formula	symmetry	theory	result
LiSr3VO6	R-3c, no. 167	PBEsol	mass per unit volume 4.89 g/cm3; formation energy with respect to competing phases 39 meV/atom
lithium metagallate (LiGaO2)	I41/amd, no. 141	r²SCAN	conduction-band density of states effective mass 0.36 m0; valence-band DOS effective mass 5.71 m0; smallest vertical gap to the next band up among states near the conduction band edge 2.45 eV; minimum directional electron effective mass 0.36 m0; m*e along the heaviest axis 0.40 m0; splitting between the spin-up and spin-down conduction band minima 0.00 eV
Ta4PtZn2	P6222	r²SCAN	bulk modulus K 209 GPa
BaThAs2	R-3m	r²SCAN	computed band-gap energy 0.60 eV
Ni16Ge15Bi	Pm, no. 6	r²SCAN	formation energy per atom -0.22 eV atom⁻¹
La2Sn2O7	Fd-3m	r²SCAN	mean surface energy of the equilibrium morphology 1.24 J m⁻²; proportion of the equilibrium particle surface occupied by the dominant facet type 100 %; Wulff shape flatness 1; elongation of the Wulff polyhedron 1; sphericity of the equilibrium crystal shape 0.90; ΔEf (5 nm particle) -2.670 eV atom⁻¹
Na2HgSiS4	I-4, no. 82	r²SCAN	bulk modulus K 36 GPa
Li18CaMg2Hf6Zr6N24	C2/m, no. 12	r²SCAN	computed band-gap energy 1.40 eV